Calculated properties

Calculations on a C atom (in a molecule with no bond to the surface; bonded to H, 2 C and Hf; one of 8 alike) of intact adsorbed Hf(MeCp)2Me(OMe) on amorphous SiO2 with 4.1 Si-CH3 per nm² (coverage 0.69 per nm²) with PBEsol ΔSCF on r2SCAN+rVV10 geometries (remark: not checked against measurements; one small patch, and a learned potential made the glass) yield a core-level C 1s binding-energy shift (relative to C bonded to H, 2 C and Hf in gaseous Hf(MeCp)2Me(OMe), 1.42, 1.42 and 2.50 Å from its heavy neighbours) of -0.95 eV.